crystal	method	remark	result
Eu on β-Ga2O3(-201)	r2SCAN with HSE06 band edges	this method failed its lab check	electron Schottky barrier -0.19 eV; hole Schottky barrier 4.38 eV
Bi(0001) on BiOCl(001) (matlockite structure)	r2SCAN+rVV10 with HSE06 band edges	-	electron Schottky barrier -0.03 eV
amorphous Tm2O3 on GaN	r2SCAN with hybrid band edges	a learned potential made the glass; this method failed a lab check: barrier for electrons; 4f levels left out	conduction-band offset ΔEc (barrier for electrons) 1.14 eV
amorphous Sr0.8Si0.2O1.2 on Si	r2SCAN with hybrid band edges	a learned potential made the glass; this method failed its lab check	conduction-band offset ΔEc (barrier for electrons) 1.552 eV
Cr(110)/monolayer BiOI junction	r2SCAN+rVV10 with HSE06 band edges	this method failed a lab check: a barrier's change between two contacts, against spectra	electron Schottky barrier -0.703 eV
SiN0.52O1.22/monolayer WS2 stack	r2SCAN with hybrid band edges	a learned potential made the glass; this method failed its lab check	conduction-band offset ΔEc (barrier for electrons) 2.735 eV; valence-band offset ΔEv (barrier for holes) 1.751 eV
CrB-type TaB(111)/rhombohedral BiAlO3(11-20) interface	r2SCAN+rVV10 with HSE06 band edges	this method failed a lab check: a barrier's change between two metals on one substrate	electron Schottky barrier 0.83 eV
cubic HfN(100)/cubic Bi4Si3O12(100) interface	r2SCAN+rVV10 with HSE06 band edges	this method failed a lab check: a barrier's change between two metals on one substrate	electron Schottky barrier 1.77 eV
CoSi2(111)/monolayer BiOBr junction	r2SCAN+rVV10 with HSE06 band edges	this method failed a lab check: a barrier's change between two contacts, against spectra	electron Schottky barrier -0.057 eV
R-3m Sb(0001) on Fm-3m PbSe(111)	r2SCAN+rVV10 with HSE06 band edges	this method failed a lab check: a barrier's change between two metals on one substrate	electron Schottky barrier -0.03 eV; hole Schottky barrier 0.18 eV
hexagonal Zr3Al3C5(0001)/orthorhombic SnS(100) interface	r2SCAN+rVV10 with HSE06 band edges	this method failed a lab check: a barrier's change between two metals on one substrate	electron Schottky barrier 0.28 eV
tetragonal Ta2Se(001)/orthorhombic ZnSb(010) interface	r2SCAN+rVV10 with HSE06 band edges	this method failed a lab check: a barrier's change between two metals on one substrate	electron Schottky barrier 0.16 eV; hole Schottky barrier 0.42 eV
Ti3C2Cl2/monolayer BiOBr junction	r2SCAN+rVV10 with HSE06 band edges	this method failed a lab check: a barrier's change between two contacts, against spectra	electron Schottky barrier -0.222 eV
hexagonal Ru(10-10)/orthorhombic Bi2GeO5(110) interface	r2SCAN+rVV10 with HSE06 band edges	this method failed a lab check: a barrier's change between two metals on one substrate	electron Schottky barrier 0.79 eV
YN0.39O0.91/GaN stack	r2SCAN with hybrid band edges	a learned potential made the glass; this method failed a lab check: barrier for electrons	conduction-band offset ΔEc (barrier for electrons) 0.59 eV
WSi2/Cd2SeTe(001) Schottky junction	r2SCAN with HSE06 band edges	this method failed a lab check: a barrier's change between two contacts on one III–V crystal; this method failed a lab check: a barrier's change between two nitrides or other such compounds on Si or Ge	electron Schottky barrier 0.08 eV
antifluorite Ir2P(110)/cubic Bi2Sn2O7(110) interface	r2SCAN+rVV10 with HSE06 band edges	this method failed a lab check: a barrier's change between two metals on one substrate	electron Schottky barrier 1.07 eV
Fm-3m Pt(100) on Pbca PdSe2(001)	r2SCAN+rVV10 with HSE06 band edges	this method failed a lab check: a barrier's change between two metals on one substrate	electron Schottky barrier 0.26 eV
IrTe2/monolayer MoTe2 junction	r2SCAN+rVV10 with HSE06 band edges	this method failed a lab check: a barrier's change between two contacts, against spectra	electron Schottky barrier 0.837 eV; hole Schottky barrier 0.539 eV
hexagonal CuS(0001)/orthorhombic InGaN2(010) [wurtzite (10-10)] interface	r2SCAN+rVV10 with HSE06 band edges	this method failed a lab check: a barrier's change between two metals on one substrate	electron Schottky barrier 0.45 eV; hole Schottky barrier 1.15 eV
hexagonal YSi2(10-10)/cubic Bi4Si3O12(110) interface	r2SCAN+rVV10 with HSE06 band edges	this method failed a lab check: a barrier's change between two metals on one substrate	electron Schottky barrier 1.80 eV
CsCl-type HoRh(110)/yellow TlI(010) interface	r2SCAN+rVV10 with HSE06 band edges	this method failed a lab check: a barrier's change between two metals on one substrate; 4f levels left out	electron Schottky barrier 0.36 eV
NiAl(110)/monolayer BiOI junction	r2SCAN+rVV10 with HSE06 band edges	this method failed a lab check: a barrier's change between two contacts, against spectra	electron Schottky barrier -0.281 eV
hexagonal V2AlC(0001)/rhombohedral BiAlO3(11-20) interface	r2SCAN+rVV10 with HSE06 band edges	this method failed a lab check: a barrier's change between two metals on one substrate	electron Schottky barrier 0.87 eV